Computed values

With PBEsol, we obtain for a kink in a ledge lying along [001] on the (110) surface plane of cubic Mo (space group Im-3m) (modeled as a stepped and kinked (14 7 -1) surface, not reconstructed, inter-kink distance = 10.9 Å, terrace width = 6.6 Å) a reduction in kink energy due to relaxation of 52 meV and a total coordination deficit per kink relative to the straight step (r_cut = 3.25 Å) of 1.
With r2SCAN+rVV10 with PBEsol's Born charges and ε∞, we obtain for perovskite BaTiO3 with 7 Sn for Ti in 8 formula units (one quasi-random cell, stress-free, space group Pm-3m, pseudocubic axes a ≤ b ≤ c, single domain at 0 K and fixed strain) (remark: this method missed its lab check) an orientationally averaged static dielectric constant of 23.6, a static εr (E ∥ a) of 23.6, a total (electronic + ionic) dielectric constant along b of 23.6 and a zero-frequency relative permittivity for E ∥ c of 23.6.
Calculations on the gas-phase reaction InH2(SiH3) → InH + SiH4 with r2SCAN-D4//PBE0-D3(BJ) (remark: not checked against measurements) yield a HTS − H_reactants at 298 K, single step of 128.1 kJ mol⁻¹.
Calculations on P21/c ZrO2 with 3.12% of the cations replaced by Sc and 3.12% by V (relaxed lattice parameters and positions (zero stress), one Zr30ScVO64 SQS, no configurational averaging) with PBEsol (remark: not checked against measurements) yield a pseudocubic lattice parameter, shortest axis of 5.120 Å, a median of the three pseudocubic lattice parameters of 5.188 Å and a longest pseudocubic lattice constant of 5.307 Å.